Simulation summary

Task: estimate the transition-state theory on r2SCAN+rVV10 result for the reaction O-WF5* + glycol → O-WF4(OCH2CH2OH)* + HF (co-reactant's ligand exchange; following O-H* + WF6 → O-WF5* + HF; the grafted W is bonded to one O of the surface) on α-cristobalite SiO2(101) with 4.9 single silanols per nm² (1.63 nm² cell) (remark: this method missed its lab check on barriers).
Answer: log10(r/s⁻¹) per free site from the gas at 1 Torr and 200 °C 2.4, log10(r/s⁻¹) per free site from the gas at 1 Torr and 300 °C 1.6, log10(r/s⁻¹) per free site from the gas at 1 Torr and 400 °C 1.0, log_10 k(100 °C) for barrier crossing by the adsorbed reactant (k in s⁻¹) 2.4, log_10 k(200 °C) for barrier crossing by the adsorbed reactant (k in s⁻¹) 4.1 and log_10 k(300 °C) for barrier crossing by the adsorbed reactant (k in s⁻¹) 5.1